Calculated properties

Mo3S3Se5Ta, sheet; PET-OMat-S (machine-learned potential); alloy formation energy referenced to the corresponding Mo4Se5S3 and Ta4Se5S3 sheets -1.416 meV/atom